a-LaAlO3, one Ar atom, deepest energy well in a single cell, centered 1.93 Å from the closest atom of the undisturbed matrix, with a closest contact of 2.83 Å between Ar and O by r²SCAN+rVV10 (remark: not checked against measurements; a learned potential made the glass; bonds of the glass change) -> solution energy (relative to the free gas, negative if bound) 0.84 eV, ΔZPE of dissolution 0.02 eV
single-layer SnS-type SnGeS2 with upper Ge/S and lower Sn/S atoms, nonpolar reference, at the polar phase's lattice by r²SCAN (remark: not checked against measurements) -> total energy with respect to the polar structure 663.65 meV per 4-atom cell
rhodium (space group No. 225), uniaxial tension along [111] superimposed on a constant hydrostatic pressure of 4 GPa, other stress components relaxed, stress and strain relative to the hydrostatic state by GGA-PBEsol (remark: past the first instability in r2SCAN) -> σ_true (tension, ε = 25%) 45.9 GPa, σ_true (tension, ε = 27.5%) 44.8 GPa
silicon-doped GeO2 in the rutile (P42/mnm) structure (Si on 6.25% of Ge sites, 2.2×10²¹ Si atoms per cm³), regularly spaced neutral dopants, constrained to the pristine r2SCAN cell, no SO coupling by HSE06 on r²SCAN geometries (remark: this method missed its lab check) -> calculated change in the gap between the host-like VBM and CBM on doping -0.001 eV
copper (space group No. 225), solute Bi on the (111) surface, hcp-site adsorption of Bi on the 12.4 Å wide terraces of unreconstructed (557), A steps ({100} microfacets), 1 adatom per 7.6 Å of step by GGA-PBEsol -> perpendicular distance d_⊥ above the bulk-terminated terrace 2.05 angstrom, closest Bi-Cu contact 2.59 angstrom
reaction tmm* → CH2C(CH)CH2* + H* on Al-terminated NiAl(100), tmm: trimethylenemethane by rev-vdW-DF2 -> C-H bond length in the transition state (breaking bond) 1.86 angstrom, imaginary frequency of the transition state (magnitude, rigid slab) 932 cm^-1, transition-state net Bader charge of the adsorbate -2.18 e, ZPE(TS) − ZPE(reactant state) -0.18 eV
amorphous InGaZnO_x (In/Ga/Zn molar ratio 1/3/2), O atom (neighbours Zn at 1.89 Å (which has 4 O), Zn at 1.98 Å (4 O), In at 2.04 Å (5 O)), pristine structure from quench run 8, 1 eV line broadening, absolute energy scale set by the measured peak of ZnO by r²SCAN with half a core hole (remark: not checked against measurements; a learned potential made the glass) -> O K-edge XAS peak cross-section (1st of 3 peaks) 0.99 Mb, O K-edge absorption cross section at the 2nd of 3 peaks 0.77 Mb, oxygen K-edge X-ray absorption cross section at peak 3 of 3 1.00 Mb
reaction Cu(P(CH3)3)(acac)* → Cu(P(CH3)3)* + acac* on Al-terminated θ-CuAl2(001) precovered with 5.5 CH3 per nm², 1.83 nm² cell, acac: acetylacetonate by harmonic transition-state theory on r²SCAN+rVV10//rev-vdW-DF2 (remark: the same calculation in rev-vdW-DF2 missed its lab check on clean surfaces' barriers; the surface itself rearranges; the layer rearranges into a higher form than its reference, and a lower one may exist; only an estimate, as no saddle converged; may be too fast, as any rise to the separated fragments isn't counted) -> log10 of the reactive sticking coefficient at 300 °C, neglecting site blocking by the layer 0.0
wurtzite AlN (space group P63mc), S on N's site next to Zr on Al's site, charge -1, spin 1/2, about C1 symmetry, nucleus: N with 3 Al at 1.81 to 1.86 Å and 1 Zr at 2.13 Å, 2.13 Å from the atom with the most spin by PBEsol on HSE06 geometries (remark: the ground state is unsure) -> isotropic hyperfine parameter A_iso of ¹⁴N -0.52 MHz, ¹⁴N anisotropic hyperfine constant b (A∥ = a + 2b) 2.12 MHz, ¹⁴N quadrupole coupling constant e²qQ/h -0.95 MHz, Voronoi spin population of the atom 0.056 electrons
gas-phase ligand exchange Cu(acac)2 + SiH(CH3)3 → CuH(acac) + Si(CH3)3(OC(CH3)(CHC(CH3)(O))), acac: acetylacetonate by transition-state theory with Eckart tunneling on ωB97M-V//ωB97X-D3(BJ) (remark: not checked against measurements) -> decadic logarithm of the fraction of reactive collisions in the infinite-pressure limit at 100 °C -18.3, decadic logarithm of the fraction of reactive collisions in the infinite-pressure limit at 200 °C -15.8, decadic logarithm of the fraction of reactive collisions in the infinite-pressure limit at 300 °C -14.1, decadic logarithm of the fraction of reactive collisions in the infinite-pressure limit at 400 °C -12.8
single Os adatom on the Al(111) surface by transition-state theory on PBEsol (remark: the same calculation in r2SCAN+rVV10 missed its lab check on barriers; it's partly embedded in the top layer; the prefactor is assumed, and may be tenfold off; only a scale, as the barrier is under 3 kT) -> rate constant k_ex(25 °C) per path for exchange with a surface atom 1.7e+12 s⁻¹, rate constant k_ex(100 °C) per path for exchange with a surface atom 2.8e+12 s⁻¹, rate constant k_ex(250 °C) per path for exchange with a surface atom 5.2e+12 s⁻¹, rate constant k_ex(400 °C) per path for exchange with a surface atom 7.9e+12 s⁻¹
ordered In0.25Al0.75P (space group No. 215), Au(In) center, ordered phase of the alloy by HSE -> ZPL for capture of a valence-band hole (initial charge state -2) 1.35 eV, relaxation energy E_rel (hole capture, initial charge -2) 0.21 eV, average phonon energy for hole capture in charge state -2 37 meV, Huang–Rhys factor (lower bound) for hole capture in the -2 charge state 5.7, ΔE_b (classical, nonradiative hole capture, q = -2) 1.53 eV, luminescence band maximum for radiative capture of a hole by the defect with charge -2 1.14 eV
amorphous In-Ga-Zn oxide (In:Ga:Zn = 1:4:1), Ga atom (bonded to 4 O at 1.80 to 1.92 Å), defect-free, quenched sample 4 by HSE06 on r²SCAN geometries (remark: such values missed their lab check; a learned potential made the glass) -> C_Q (e²qQ/h) of ⁷¹Ga -20.2 MHz
cyclo[C(CH2CH3)(SiI3)CHCHCHCH] adsorbed on Ni/Si-terminated NiSi(010) (axes b < a < c) by detailed balance with unit sticking on optB88-vdW//rev-vdW-DF2 (remark: the same calculation in rev-vdW-DF2 missed its lab check on binding energies) -> log10 k_des(200 °C) in s⁻¹ -1.9, log10 k_des(300 °C) in s⁻¹ 2.0, log10 k_des(400 °C) in s⁻¹ 4.7
gas-phase reaction PtF6 + N2H4 → Pt(NH2NH)F5 + HF by PW6B95-D3(BJ)//ωB97X-D3(BJ) (remark: the same calculation in ωB97M-V missed its lab check on activation energies; strong spin-orbit coupling is left out) -> activation enthalpy at 298 K relative to the separated reactants on the triplet surface -191.2 kJ/mol
silicon carbide (space group No. 186), interstitial N at the C core of the basal 90° Shockley partial, 4H polytype, Burgers vector 1/3⟨1-100⟩, line along ⟨11-20⟩, glide plane (0001), core structure: glide set, with the double-period reconstruction, one defect per 12.3 Å of line by r²SCAN (remark: this method missed its lab check in Si) -> dislocation binding energy of the defect with charge 0, positive if attractive 4.20 eV, dislocation binding energy of the defect with charge +1, positive if attractive 4.60 eV, dislocation binding energy of the defect with charge -1, positive if attractive 3.81 eV
solid Hf(C15H39N4Si3)(Me) (C15H39N4Si3 has SMILES C[Si](C)(C)[N-]CCN(CC[N-][Si](C)(C)C)CC[N-][Si](C)(C)C), molecular crystal, space group Pbca, 8 formula units per primitive cell, hypothetical packing copied from the Zr analogue by rev-vdW-DF2 -> ρ 1.477 g cm⁻³, length of the shortest crystallographic axis 15.778 angstrom, middle lattice constant 17.580 angstrom, longest lattice parameter 17.940 angstrom
amorphous indium-zinc oxide (1:1 In:Zn), O atom (bonded to 2 In and 2 Zn; 3.29 Å from the defect) at interstitial H (charge -1; as H on metal; nearest metals Zn at 1.6 Å, Zn at 1.7 Å, In at 3.3 Å, Zn at 3.5 Å and In at 3.6 Å) by r²SCAN (remark: not checked against measurements; a learned potential made the glass; usually not the lowest form at this charge; without the cell's charged background, about 0.2 eV higher per unit of positive charge; with the core hole its sign may differ) -> initial-state ΔBE(O 1s) vs. the O mean in the defect-free film 0.46 eV, initial-state chemical shift of the O 1s XPS binding energy from the same atom's defect-free value 0.23 eV
Mg on Ga's site with added H near the interface of Al2O3 on GaN(0001), at a depth of 3.5 Å in GaN, measured from interface 1 between its Ga face (0001) and Al2O3 by HISS (remark: one site in one model; its depth differs with its charge; not checked against measurements) -> E_bind of H (isolated-atom reference, positive = stable against loss of the atom), same charge 0 with and without the atom 4.29 eV, E_bind(H) (relative to the isolated atom, ε_F at the VBM of GaN, positive if exothermic) 3.29 eV, energy released on binding a free H atom with the Fermi level in the middle of the GaN band gap 2.92 eV, binding energy relative to an isolated H atom with the Fermi level at the conduction band minimum of GaN (positive = bound) 0.89 eV
silicon vacancy close to the interface between a SiO2 overlayer and 4H-SiC(1-100), in 4H-SiC, d = 1.9 Å from interface 1, site CN = 4 (C) by HISS (remark: one site in one model; the defect moves or rebonds away from this site; a broken-symmetry spin state; the same calculation in HSE06 missed its lab check) -> defect effective U parameter centered on charge state -1 0.31 eV
hydroxylated α-Al2O3(0001) surface with 15.3 bridging OH groups per nm², Ni atom (in C5H5Ni; bonded to 5 C, and to 3 O of the surface) of the adsorbed product of the step O-H* + NiCp2 → O-Ni(C5H5)* + CpH, coverage 0.73 × 10¹⁴ cm⁻² by r²SCAN+rVV10 (remark: the product may have lower forms) -> min. Ni-C bond distance 2.19 angstrom, Ni-C bond length (max) 2.22 angstrom, length of the shortest bond from nickel to surface oxygen 1.94 angstrom, longest Ni–O bond length to the surface 2.11 angstrom, height h above the top non-H atom of the adsorbate-free slab 1.4 angstrom
wurtzite-structured Zn0.67Mg0.33O(0001) thin film with molybdenum-terminated MoN(0001) top and bottom electrodes shorted together, 8 cation monolayers, ordered supercell with zigzag chains of the less abundant cation, NiAs-type MoN strained to match the film in-plane, single-domain by RPBE on r²SCAN+rVV10 geometries (remark: the same calculation in HSE06 missed its lab check; an interface reacted; carriers spilled into the film in r2SCAN+rVV10, so barriers and fields reflect a pinned band edge, not the interface) -> n-type Schottky barrier with polarisation pointing away from the interface -0.45 eV, E_C − E_F at the interface that the polarisation points towards -0.86 eV, depth of the valence-band maximum below the electrode Fermi level (P away from the interface) 2.29 eV, hole barrier height for polarization directed toward the interface 2.70 eV
amorphous indium-zinc oxide (5:1 In:Zn), O atom (bonded to 4 In; 3.45 Å from the defect) at an O vacancy (charge +2; the missing O was bonded to 1 In and 2 Zn; nearest metals In at 2.2 Å, Zn at 2.3 Å, Zn at 2.5 Å, In at 3.2 Å and In at 3.7 Å) by r²SCAN (remark: not checked against measurements; a learned potential made the glass; without the cell's charged background, about 0.2 eV higher per unit of positive charge; with the core hole its sign may differ) -> initial-state ΔBE(O 1s) vs. the O mean in the defect-free film 0.52 eV, initial-state chemical shift of the O 1s XPS binding energy from the same atom's defect-free value 0.41 eV
α-cristobalite SiO2(101) with 4.9 single silanols per nm², O atom (in C9H21O3Ti; bonded to C and Ti; one of 3 alike) of the adsorbed product of the step O-SiMe3* + Ti(OiPr)4 → O-Ti(OiPr)3* + SiMe3(OiPr) (earlier: SiMe3(NMe2) binds at O-H and loses NMe2 as HNMe2), coverage 0.61 per nm² by r²SCAN on r²SCAN+rVV10 geometries (remark: the product may have lower forms) -> atoms-in-molecules (AIM) charge on O in the ground state -1.12 e, q_Bader(O) with the core hole (hole charge included) -0.68 e, adsorbate's uptake of Bader electrons in response to core ionisation (overstates the charge transfer) 0.15, spread of initial-state O 1s binding-energy shifts over like sites (maximum minus minimum) 0.13 eV